DFT results

r²SCAN predicts that ordered Cs0.5Na0.5Pd2P2 (Amm2) has a density of 5.24 g/cm3, a formation energy with respect to competing phases of 50 meV atom⁻¹, a cohesion energy of 3.71 eV atom⁻¹ and a DOS(E_F) of 0.23 per eV per atom. r²SCAN predicts that KLi5Nb6O12 (P-6m2) has a V/N of 10.0 Å³ per atom. r2SCAN+rVV10 predicts that HfZrReCu (F-43m) has a total magnetic moment per atom of 0.00 μB/atom. HSE gives TaS2Cl2 (C2/m) a calculated direct band gap of 2.29 eV. r²SCAN predicts that MgB2H2F6 (P-3) has a density of 2.11 g/cm3, a formation energy with respect to competing phases of 29 meV atom⁻¹ and a cohesion energy of 4.71 eV atom⁻¹. r2SCAN+rVV10 gives LiNpO4 (P21/c) a density of 6.67 g/cm3, a formation energy with respect to competing phases of 23 meV atom⁻¹ and a cohesion energy of 5.58 eV atom⁻¹. r²SCAN gives La2O2(SO4) (C2/c) a formation energy from the elements of -2.96 eV atom⁻¹. r²SCAN predicts that KHgF3 (R3m) has a density of 5.09 g/cm3 and a cohesion energy of 2.94 eV atom⁻¹. VASP (PBEsol) predicts that WS2 grown at 900 °C (anion share 0.65) with Nb at a doping level of 10^18 cm⁻³ has a log₁₀ of the valence-band hole concentration in cm⁻³ of 17.55 and a dopant supersaturation of -1.22 eV. GGA-PBE gives LiPt4Ga3 (P4/mmm) a total magnetic moment per atom of 0.00 μB/atom. r2SCAN+rVV10 predicts that a (001) slab of PtGeP (Pbca) (same facet, different termination) has a WF of 4.59 eV. r²SCAN predicts that Ba4Pd9Ag4H2 (R-3m) has a density of 8.49 g/cm3, a formation energy with respect to competing phases of 9 meV atom⁻¹, a cohesion energy of 3.67 eV atom⁻¹ and a DOS(E_F) of 0.29 per eV per atom. r2SCAN, against HSE06's band edges gives a H interstitial in LaTh3N5 (R3m) a donor ionisation energy (E_C − E_D) of 0.60 eV, an interstitial hydrogen acceptor energy E_A − E_V of 1.38 eV and a deepest defect transition level, from the nearer of the VBM and CBM of 0.60 eV. r2SCAN-D4 predicts that Zn-based ZIF with H at ring position 2 and Cl at ring positions 4 and 5 has a bulk modulus of 7.12 GPa and a largest cavity diameter of 8.25 Å. r²SCAN predicts that a (101) slab of LaPtGe (Pnma) has a WF of 2.70 eV. r2SCAN+rVV10 gives the (100) surface of BaP (Fm-3m) an E_surf of 0.42 J/m².